DFT results

Within r2SCAN+rVV10, AcN [Fm3̄m, no. 225] is found to have a crystal density of 9.54 g/cm³, a formation energy ΔEcp relative to the most competing phases of -165 meV/atom and a cohesive energy Ec of 5.67 eV atom⁻¹.
CsHfReN₄ [R3̄m, no. 166] was studied in r2SCAN+rVV10, where its crystal density equals 5.91 g/cm³, its formation energy ΔEcp relative to the most competing phases equals 88 meV/atom and its cohesive energy Ec equals 5.76 eV atom⁻¹.
CsAgI₂ [P4/nmm, no. 129] was studied in r2SCAN+rVV10, where its crystal density equals 4.96 g/cm³ and its cohesive energy Ec equals 2.74 eV atom⁻¹.
Within r2SCAN, ErAuO₂ [R3̄m, no. 166] is found to have a crystal density of 10.31 g/cm³ and a formation energy ΔEcp relative to the most competing phases of 64 meV/atom.